DFT results

The As_{Ge} defect in monoclinic GeSi5 in No. 6 (substituted fraction x = 1/8) was studied in HSE06, where its calculated maximum gap around the Fermi energy equals 0.814 eV and its calculated highest occupied to lowest unoccupied eigenvalue gap equals 0.000 eV.